| compound | space group | method | result |
|---|---|---|---|
| RbCaBrCl2 | P4/mmm | r²SCAN+rVV10 | E_f -2.5 eV per atom |
| Co2PtSe4 | Fd-3m | DFT (r2SCAN) | reflectance at 450 nm 47 %; reflectance at 550 nm 52 %; reflectance at 633 nm 50 %; reflectance at 650 nm 50 % |
| LiZnF4 | P21/c | DFT (r2SCAN) | convex hull distance ΔE_hull 24 meV per atom; cohesive energy (E_coh) 3.43 eV per atom; calculated density 3.86 g cm⁻³ |
| Pt2MnGa | P4/mmm | DFT (r2SCAN) | unscreened plasma energy of the conduction electrons 4.92 eV; lowest principal unscreened plasma frequency 3.45 eV; lowest bulk plasmon energy 13.61 eV; solar absorptance at zero transmittance 42 %; T_vis of a 10 nm film 28 %; energy width ΔE of the hyperbolic window 0.00 eV |
| Y2Ni3PtAs4 | P-4m2 | DFT (r2SCAN) | ħω_p 3.96 eV; rms Fermi velocity ⟨v_F²⟩^(1/2) 5.25 ×10⁵ m/s; ρ0 × λ 17.6 ×10⁻¹⁶ Ω m²; smallest intraband plasma frequency 3.34 eV; maximum plasma energy ħω_p 4.24 eV; ρλ product along the best axis 14.9 ×10⁻¹⁶ Ω m² |
| C12H18BaN8O10 | C2 | r²SCAN+rVV10 | EFG Vzz (Ba) 5.96 ×10²¹ V/m²; asymmetry parameter η of the Ba EFG tensor 0.53; magnitude of the Ba quadrupole coupling constant 34.0 MHz; highest ν_NQR(Ba) 17.8 MHz |
| Sr2ZnGe3 | Fmmm | DFT (r2SCAN) | Zn 3d PDOS per atom integrated over occupied states 9.9; mean energy of the filled zinc 3d states measured from the Fermi level -8.12 eV; Ge 4s PDOS per atom integrated over occupied states 1.5; mean energy of the filled germanium 4s states measured from the Fermi level -9.18 eV; Ge 4p PDOS per atom integrated over occupied states 3.5; mean energy of the filled germanium 4p states measured from the Fermi level -3.10 eV |
| Sr2Mg3Cu2 | C2/m | DFT (r2SCAN) | C46 2.9 GPa |
| Rh5SnP | P4/mmm | DFT (r2SCAN) | CIELAB lightness 81; a* value -4; CIE 1976 b* coordinate -2; chroma (C*ab) 4 |
| MnSO4·5H2O | P-1 | r²SCAN+U+rVV10 | C44 12.8 GPa; C55 19.7 GPa; C66 17.4 GPa; C14 0.1 GPa; C15 -0.1 GPa; C16 2.2 GPa |
| PmSmHo2N4 | P2/m | DFT (r2SCAN) | electron DOS mass mde 0.45 m_0; Nc at 300 K 7.7e+18 cm⁻³; splitting between the lowest and second-lowest conduction bands 0.01 eV; effective hole mass 0.48 m_0; effective hole mass for density of states calculations 0.95 m_0; effective density of states at the valence band edge at 300 K 2.3e+19 cm⁻³ |
| Ag3B5O9 | P212121 | hybrid DFT (HSE06) | calculated smallest direct band-gap energy Eg,dir 3.28 eV; calculated fundamental gap including spin–orbit effects 3.22 eV |